First-principles data

YCrMoN4 [Imm2] | DFT-r2SCAN | largest atomic moment: 2.20 μB | magnetisation: 0.00 T | size of the spin polarisation at Fermi level: 0.00 % | lead of parallel spins over the best other order: -79 meV per magnetic atom
Rb2CrSe2 [Immm] | r²SCAN+rVV10 | largest atomic moment: 3.50 μB | magnetisation: 0.00 T | lead of parallel spins over the best other order: -2 meV per magnetic atom
BiNi2AlO6 [#165] | r²SCAN+U+rVV10 | largest atomic moment: 1.68 μB | magnetisation: 0.00 T | lead of parallel spins over the best other order: -4 meV per magnetic atom
LiFe4N4 [P-4] | DFT-r2SCAN | largest atomic moment: 3.00 μB | magnetisation: 0.00 T | size of the spin polarisation at Fermi level: 0.00 % | lead of parallel spins over the best other order: -373 meV per magnetic atom
VAs2O4 [#135] | DFT-r2SCAN | largest atomic moment: 2.04 μB | magnetisation: 0.00 T | lead of parallel spins over the best other order: -244 meV per magnetic atom
GaTi3O6 [P1] | r²SCAN+U (remark: the magnetic order is undecided) | largest atomic moment: 0.69 μB | magnetisation: 0.10 T | lead of parallel spins over the best other order: -1 meV per magnetic atom
CmFe3Si2 [#191] | DFT-r2SCAN | largest atomic moment: 6.82 μB | magnetisation: 0.00 T | size of the spin polarisation at Fermi level: 0.00 % | lead of parallel spins over the best other order: -18 meV per magnetic atom
La3Nb2Ge2 [#57] | DFT-r2SCAN | largest atomic moment: 0.71 μB | magnetisation: 0.00 T | size of the spin polarisation at Fermi level: 0.00 % | lead of parallel spins over the best other order: -13 meV per magnetic atom
LaCr3As3 [#11] | HSE06+D3 | largest atomic moment: 3.40 μB | magnetisation: 0.00 T
BaYNiO4 [#62] | r²SCAN+U (remark: the magnetic order is undecided) | largest atomic moment: 1.53 μB | magnetisation: 0.13 T | lead of parallel spins over the best other order: 0.0 meV per magnetic atom
SrMn2Ge [#194] | DFT-r2SCAN | largest atomic moment: 3.69 μB | magnetisation: 0.00 T | size of the spin polarisation at Fermi level: 0.00 % | lead of parallel spins over the best other order: -172 meV per magnetic atom
BaV3NS4 [#8] | DFT-r2SCAN | largest atomic moment: 1.56 μB | magnetisation: 0.07 T | size of the spin polarisation at Fermi level: 1 %
Sr2Cu3Co2N3 [#38] | DFT-r2SCAN (remark: the magnetic order is undecided) | largest atomic moment: 2.00 μB | magnetisation: 0.17 T | size of the spin polarisation at Fermi level: 24 %
Co3(AsO4)2 [#38] | r²SCAN+U | largest atomic moment: 2.59 μB | magnetisation: 0.00 T | lead of parallel spins over the best other order: -8.8 meV per magnetic atom
Co3Cu3H2 [P-3m1] | DFT-r2SCAN | largest atomic moment: 1.73 μB | magnetisation: 0.00 T | size of the spin polarisation at Fermi level: 0.00 % | lead of parallel spins over the best other order: -21 meV per magnetic atom
Fe6InRh5O18 [P-31m] | r²SCAN+U (remark: the magnetic order is undecided) | largest atomic moment: 3.78 μB | magnetisation: 0.35 T | lead of parallel spins over the best other order: -247.4 meV per magnetic atom
Na9Ni7Al12O36 [#38] | DFT-r2SCAN (remark: the magnetic order is undecided) | largest atomic moment: 1.99 μB | magnetisation: 0.05 T | lead of parallel spins over the best other order: 0.0 meV per magnetic atom
HgNi4O5 [R-3m] | r²SCAN+U | largest atomic moment: 1.67 μB | magnetisation: 0.00 T | lead of parallel spins over the best other order: -78 meV per magnetic atom
GeTcO4 [I41md] | DFT-r2SCAN | largest atomic moment: 1.61 μB | magnetisation: 0.00 T | lead of parallel spins over the best other order: -135 meV per magnetic atom
Ti2CuBe3 [P63/mmc] | DFT-r2SCAN | largest atomic moment: 0.95 μB | magnetisation: 0.44 T | size of the spin polarisation at Fermi level: 12 % | lead of parallel spins over the best other order: 74 meV per magnetic atom [observed: TiBe1.5Cu0.5 (alloy, Fd-3m): saturation moment per atom = 0.08 μB (from spontaneous magnetization)]
GaRuNbO6 [#4] | DFT-r2SCAN | largest atomic moment: 0.94 μB | magnetisation: 0.00 T | size of the spin polarisation at Fermi level: 0.00 %
CaCeEuYBi2Au2O12 [#1] | DFT-PBEsol (remark: the magnetic order is undecided) | largest atomic moment: 6.07 μB | magnetisation: 0.25 T | size of the spin polarisation at Fermi level: 77 % | lead of parallel spins over the best other order: 0.0 meV per magnetic atom
CuC5 [#164] | r²SCAN+rVV10 | largest atomic moment: 0.11 μB | magnetisation: 0.01 T | size of the spin polarisation at Fermi level: 16 % | lead of parallel spins over the best other order: 14 meV per magnetic atom
Co2FeRuS5 [I-4] | r²SCAN+rVV10 | largest atomic moment: 2.93 μB | size of the spin polarisation at Fermi level: 1 %